| crystal | symmetry | case | functional | remark | result |
|---|---|---|---|---|---|
| Mg$_2$PtO$_4$ | Cmmm, No. 65 | - | MACE-MPA-0 (machine-learned potential) | - | polycrystalline shear modulus in the Voigt-Reuss-Hill approximation 54.92 GPa; VRH Young's modulus 141.1 GPa; Poisson's ratio (Hill) 0.284; longitudinal sound speed in the polycrystalline material 5.362 km s⁻¹; transverse wave speed c$_T$ in a polycrystalline solid 2.943 km s⁻¹; Debye temperature (elastic) 432.6 K |
| CsTlHg$_2$Sb$_2$ | P-3m1, No. 164 | - | vdW-DF2 | - | polycrystalline shear modulus in the Voigt-Reuss-Hill approximation 9.05 GPa; VRH Young's modulus 23.26 GPa; second-order elastic constant C$_{11}$ 40.53 GPa; second-order elastic constant C$_{12}$ 19.83 GPa; second-order elastic constant C$_{13}$ 10.50 GPa; second-order elastic constant C$_{33}$ 18.00 GPa |
| Hg5ZnSe5Te | Pmm2 | - | SevenNet-l3i5 (machine-learned potential) | - | polycrystalline shear modulus in the Voigt-Reuss-Hill approximation 13.39 GPa; VRH Young's modulus 36.37 GPa; Poisson's ratio (Hill) 0.359; longitudinal sound speed in the polycrystalline material 2.905 km s⁻¹; transverse wave speed c$_T$ in a polycrystalline solid 1.364 km s⁻¹; Debye temperature (elastic) 146.2 K |
| LaFI$_2$ | P6$_3$/mmc, No. 194 | - | SevenNet-l3i5+D3(BJ) (machine-learned potential) | - | polycrystalline shear modulus in the Voigt-Reuss-Hill approximation 11.26 GPa; VRH Young's modulus 29.42 GPa; second-order elastic constant C$_{11}$ 69.21 GPa; second-order elastic constant C$_{12}$ 31.05 GPa; second-order elastic constant C$_{13}$ 7.60 GPa; second-order elastic constant C$_{33}$ 28.97 GPa |
| Ca$_2$Pt$_2$Ga | Immm, No. 71 | - | PET-OMat-S (machine-learned potential) | - | polycrystalline shear modulus in the Voigt-Reuss-Hill approximation 34.32 GPa; VRH Young's modulus 90.16 GPa; Poisson's ratio (Hill) 0.314; longitudinal sound speed in the polycrystalline material 3.906 km s⁻¹; transverse wave speed c$_T$ in a polycrystalline solid 2.036 km s⁻¹; Debye temperature (elastic) 243.3 K |
| Zr$_2$CoPtSi$_2$ | C2/m, No. 12 | - | PET-OMat-S (machine-learned potential) | - | polycrystalline shear modulus in the Voigt-Reuss-Hill approximation 102.2 GPa; VRH Young's modulus 256.0 GPa; Poisson's ratio (Hill) 0.253; longitudinal sound speed in the polycrystalline material 5.971 km s⁻¹; transverse wave speed c$_T$ in a polycrystalline solid 3.435 km s⁻¹; Debye temperature (elastic) 453.1 K |
| wurtzite BeTe | P6$_3$mc, No. 186 | - | WC | - | polycrystalline shear modulus in the Voigt-Reuss-Hill approximation 40.19 GPa; VRH Young's modulus 98.65 GPa; second-order elastic constant C$_{11}$ 118.7 GPa; second-order elastic constant C$_{12}$ 36.00 GPa; second-order elastic constant C$_{13}$ 23.82 GPa |
| W$_6$PtAl | Pm-3, No. 200 | - | PBEsol | - | polycrystalline shear modulus in the Voigt-Reuss-Hill approximation 149.1 GPa; VRH Young's modulus 383.7 GPa; second-order elastic constant C$_{11}$ 601.5 GPa; second-order elastic constant C$_{12}$ 148.9 GPa; second-order elastic constant C$_{44}$ 112.1 GPa; Poisson's ratio (Hill) 0.287 |
| CaSiSeO$_6$ | P312, No. 149 | - | SevenNet-l3i5 (machine-learned potential) | - | polycrystalline shear modulus in the Voigt-Reuss-Hill approximation 62.38 GPa; VRH Young's modulus 159.5 GPa; second-order elastic constant C$_{11}$ 279.4 GPa; second-order elastic constant C$_{12}$ 108.0 GPa; second-order elastic constant C$_{13}$ 51.14 GPa; second-order elastic constant C$_{33}$ 160.6 GPa |
| LiCd$_2$GaSe$_3$S | P1, No. 1 | - | PET-OMat-S+D3(BJ) (machine-learned potential) | - | polycrystalline shear modulus in the Voigt-Reuss-Hill approximation 15.55 GPa; VRH Young's modulus 41.76 GPa; frequency of the highest optical mode at Γ in the computed cell 433.9 cm^-1; ΔE relative to the Cm ordered structure (67% unlike pairs) 19.01 meV atom⁻¹; Poisson's ratio (Hill) 0.343; longitudinal sound speed in the polycrystalline material 3.686 km s⁻¹ |
| Zn$_3$PbHg$_2$S$_6$ | P1, No. 1 | keeping the Zn$_3$CdHg$_2$S$_6$ lattice | MACE-MPA-0 (machine-learned potential) | - | polycrystalline shear modulus in the Voigt-Reuss-Hill approximation 11.16 GPa; VRH Young's modulus 31.73 GPa; Poisson's ratio (Hill) 0.421; longitudinal sound speed in the polycrystalline material 3.708 km s⁻¹; transverse wave speed c$_T$ in a polycrystalline solid 1.370 km s⁻¹; Debye temperature (elastic) 162.4 K |
| Co$_{11}$Si$_5$ | Pm-3m, No. 221 | - | MACE-MPA-0 (machine-learned potential) | - | polycrystalline shear modulus in the Voigt-Reuss-Hill approximation 61.15 GPa; VRH Young's modulus 169.4 GPa; second-order elastic constant C$_{11}$ 263.8 GPa; second-order elastic constant C$_{12}$ 236.8 GPa; second-order elastic constant C$_{44}$ 145.4 GPa; Poisson's ratio (Hill) 0.385 |
| Mg$_3$Y$_2$LuN$_3$O$_3$ | C2/m, No. 12 | - | r2SCAN | - | polycrystalline shear modulus in the Voigt-Reuss-Hill approximation 121.1 GPa; VRH Young's modulus 290.9 GPa; Poisson's ratio (Hill) 0.201; longitudinal sound speed in the polycrystalline material 7.504 km s⁻¹; transverse wave speed c$_T$ in a polycrystalline solid 4.591 km s⁻¹ |
| BaScSnF | P4/nmm, No. 129 | - | r2SCAN | - | polycrystalline shear modulus in the Voigt-Reuss-Hill approximation 20.95 GPa; VRH Young's modulus 53.51 GPa; second-order elastic constant C$_{11}$ 78.68 GPa; second-order elastic constant C$_{12}$ 24.87 GPa; second-order elastic constant C$_{13}$ 30.45 GPa |
| Cs$_2$ZnCdAs$_2$ | P-4m2, No. 115 | - | PET-OMat-S (machine-learned potential) | - | polycrystalline shear modulus in the Voigt-Reuss-Hill approximation 8.65 GPa; VRH Young's modulus 21.30 GPa; second-order elastic constant C$_{11}$ 42.26 GPa; second-order elastic constant C$_{12}$ 9.85 GPa; second-order elastic constant C$_{13}$ 6.81 GPa; second-order elastic constant C$_{33}$ 11.39 GPa |
| WFe$_2$Ni$_5$ | I4/mmm, No. 139 | - | PET-OMat-S (machine-learned potential) | - | polycrystalline shear modulus in the Voigt-Reuss-Hill approximation 88.04 GPa; VRH Young's modulus 229.8 GPa; second-order elastic constant C$_{11}$ 330.5 GPa; second-order elastic constant C$_{12}$ 93.14 GPa; second-order elastic constant C$_{13}$ 157.3 GPa; second-order elastic constant C$_{33}$ 297.6 GPa |
| RbRhS$_2$ | R-3m, No. 166 | - | PET-OMat-S (machine-learned potential) | - | polycrystalline shear modulus in the Voigt-Reuss-Hill approximation 33.26 GPa; VRH Young's modulus 84.55 GPa; second-order elastic constant C$_{11}$ 129.1 GPa; second-order elastic constant C$_{12}$ 36.83 GPa; second-order elastic constant C$_{13}$ 37.57 GPa; second-order elastic constant C$_{33}$ 83.35 GPa |
| In$_5$Ga$_2$N$_7$ | R3m, No. 160 | - | r2SCAN | - | polycrystalline shear modulus in the Voigt-Reuss-Hill approximation 62.43 GPa; VRH Young's modulus 164.5 GPa; second-order elastic constant C$_{11}$ 247.5 GPa; second-order elastic constant C$_{12}$ 102.7 GPa; second-order elastic constant C$_{13}$ 88.68 GPa |
| TaFeAgO$_6$ | P312, No. 149 | - | MACE-MPA-0 (machine-learned potential) | - | polycrystalline shear modulus in the Voigt-Reuss-Hill approximation 14.53 GPa; VRH Young's modulus 41.52 GPa; second-order elastic constant C$_{11}$ 172.0 GPa; second-order elastic constant C$_{12}$ 107.2 GPa; second-order elastic constant C$_{13}$ 61.57 GPa; second-order elastic constant C$_{33}$ 112.6 GPa |
| half-Heusler ErNiBi | - | - | PET-OMat-S (machine-learned potential) | - | polycrystalline shear modulus in the Voigt-Reuss-Hill approximation 54.06 GPa; VRH Young's modulus 133.5 GPa; second-order elastic constant C$_{11}$ 170.0 GPa; second-order elastic constant C$_{12}$ 40.67 GPa; second-order elastic constant C$_{44}$ 47.94 GPa; Poisson's ratio (Hill) 0.234 |
| Hf$_2$Pd$_2$GaBi | P-4m2, No. 115 | - | PET-OMat-S+D3(BJ) (machine-learned potential) | - | polycrystalline shear modulus in the Voigt-Reuss-Hill approximation 54.20 GPa; VRH Young's modulus 142.6 GPa; second-order elastic constant C$_{11}$ 205.3 GPa; second-order elastic constant C$_{12}$ 82.61 GPa; second-order elastic constant C$_{13}$ 97.55 GPa; second-order elastic constant C$_{33}$ 191.4 GPa |
| TiGeO4 | I-4m2 | - | PBEsol | - | polycrystalline shear modulus in the Voigt-Reuss-Hill approximation 69.85 GPa; VRH Young's modulus 187.0 GPa; second-order elastic constant C$_{11}$ 349.5 GPa; second-order elastic constant C$_{12}$ 110.5 GPa; second-order elastic constant C$_{13}$ 145.0 GPa |
| CuAgCdPbSe$_2$Te$_2$ | P1, No. 1 | - | PET-MAD-S 1.6 (machine-learned potential) | - | polycrystalline shear modulus in the Voigt-Reuss-Hill approximation 12.62 GPa; VRH Young's modulus 34.58 GPa; Poisson's ratio (Hill) 0.370; longitudinal sound speed in the polycrystalline material 3.123 km s⁻¹; transverse wave speed c$_T$ in a polycrystalline solid 1.418 km s⁻¹; Debye temperature (elastic) 153.3 K |
| La$_3$CuSnS$_7$ | P6$_3$, No. 173 | - | SevenNet-0 (machine-learned potential) | - | polycrystalline shear modulus in the Voigt-Reuss-Hill approximation 20.21 GPa; VRH Young's modulus 53.22 GPa; second-order elastic constant C$_{11}$ 82.29 GPa; second-order elastic constant C$_{12}$ 32.71 GPa; second-order elastic constant C$_{13}$ 39.09 GPa; second-order elastic constant C$_{33}$ 55.06 GPa |
| CoNiAl$_4$O$_8$ | F-43m, No. 216 | - | MACE-MPA-0 (machine-learned potential) | not the ground state | polycrystalline shear modulus in the Voigt-Reuss-Hill approximation 74.13 GPa; VRH Young's modulus 196.7 GPa; second-order elastic constant C$_{11}$ 245.7 GPa; second-order elastic constant C$_{12}$ 160.3 GPa; second-order elastic constant C$_{44}$ 107.2 GPa; Poisson's ratio (Hill) 0.326 |
| Zr$_2$YSe$_4$ | P2/m, No. 10 | - | MACE-MPA-0 (machine-learned potential) | - | polycrystalline shear modulus in the Voigt-Reuss-Hill approximation 34.66 GPa; VRH Young's modulus 88.27 GPa; Poisson's ratio (Hill) 0.273; longitudinal sound speed in the polycrystalline material 4.458 km s⁻¹; transverse wave speed c$_T$ in a polycrystalline solid 2.490 km s⁻¹; Debye temperature (elastic) 282.6 K |
| Sb4SeS2 | R-3m | - | LDA | - | polycrystalline shear modulus in the Voigt-Reuss-Hill approximation 28.33 GPa; VRH Young's modulus 71.83 GPa; second-order elastic constant C$_{11}$ 100.9 GPa; second-order elastic constant C$_{12}$ 37.57 GPa; second-order elastic constant C$_{13}$ 36.27 GPa; second-order elastic constant C$_{33}$ 58.99 GPa |
| Mn$_6$Si | R-3m, No. 166 | - | SevenNet-l3i5 (machine-learned potential) | - | polycrystalline shear modulus in the Voigt-Reuss-Hill approximation 71.40 GPa; VRH Young's modulus 191.0 GPa; second-order elastic constant C$_{11}$ 377.7 GPa; second-order elastic constant C$_{12}$ 141.7 GPa; second-order elastic constant C$_{13}$ 98.59 GPa; second-order elastic constant C$_{33}$ 340.3 GPa |
| Zr$_6$MnNi | I4/mmm, No. 139 | - | MACE-MPA-0 (machine-learned potential) | - | polycrystalline shear modulus in the Voigt-Reuss-Hill approximation 32.26 GPa; VRH Young's modulus 87.56 GPa; second-order elastic constant C$_{11}$ 119.9 GPa; second-order elastic constant C$_{12}$ 91.95 GPa; second-order elastic constant C$_{13}$ 86.11 GPa; second-order elastic constant C$_{33}$ 156.6 GPa |
| TiVS$_2$ | P312, No. 149 | - | MACE-MPA-0 (machine-learned potential) | - | polycrystalline shear modulus in the Voigt-Reuss-Hill approximation 89.43 GPa; VRH Young's modulus 224.9 GPa; frequency of the highest optical mode at Γ in the computed cell 345.4 cm^-1; total-energy difference E − E(ordered P-31m) 3.054 meV atom⁻¹; Poisson's ratio (Hill) 0.257; longitudinal sound speed in the polycrystalline material 7.538 km s⁻¹ |
| Cu$_7$Ag | Fm-3m, No. 225 | keeping the Pd$_7$Ag lattice | HSE06 | doubtful | polycrystalline shear modulus in the Voigt-Reuss-Hill approximation 25.62 GPa; VRH Young's modulus 63.17 GPa; second-order elastic constant C$_{44}$ 37.02 GPa; Poisson's ratio (Hill) 0.233; longitudinal sound speed in the polycrystalline material 3.125 km s⁻¹; transverse wave speed c$_T$ in a polycrystalline solid 1.844 km s⁻¹ |
| Sc$_4$Sb$_2$SiP | P-3m1, No. 164 | - | MACE-MPA-0 (machine-learned potential) | - | polycrystalline shear modulus in the Voigt-Reuss-Hill approximation 29.05 GPa; VRH Young's modulus 76.79 GPa; second-order elastic constant C$_{11}$ 93.36 GPa; second-order elastic constant C$_{12}$ 49.29 GPa; second-order elastic constant C$_{13}$ 67.63 GPa; second-order elastic constant C$_{33}$ 97.29 GPa |